DFT results

trigonal LiSbO2 (P3m1), at 1 GPa by PBE+D3(BJ) -> hole effective mass (harmonic mean over directions) 0.346 mₑ
NbMoSe4 (P-6m2), -0.75% biaxial strain in the (0001) plane by GFN1-xTB (tight binding) (remark: doubtful: it relaxed to a cell whose proportions differ from the given one's by over 8%) -> volume 18.6 Å³/atom
triclinic K2Mn3Ge5O14 (P-1) by PBE+U -> net magnetization 0.21 Bohr magnetons per atom
tetragonal Ta2NbC3 (I4/mmm) by PET-OMAD-S (machine-learned potential) -> G_Hill 151.8 GPa, VRH-averaged elastic modulus E 389.5 GPa, second-order elastic constant C11 487.7 GPa, second-order elastic constant C12 270.0 GPa, second-order elastic constant C13 141.0 GPa, second-order elastic constant C33 605.3 GPa